compound; system; theory; remark; on-site IFC of N (softest axis) [eV/Å²]; on-site force constant of N along the intermediate principal axis [eV/Å²]; maximum principal value of the onsite force-constant tensor Φii of the nitrogen atom [eV/Å²]
c-In2O3; nitrogen-on-oxygen substitution, q = +3, 2 unpaired spins, N relaxed off-site; r2SCAN; rough, as an atom is too loosely held to be harmonic; 2.5; 5.5; 51.4
monoclinic Ga2O3; nitrogen-on-oxygen substitution, 3-fold O site with 2 tetrahedral Ga neighbors, q = +1, N off-center after relaxation; HSE06; -; 20.9; 22.0; 22.9